First-principles data

MACE-MPA-0 (machine-learned potential) gives Hf3ZrO8 (#1) a volume of 11 Å³/atom.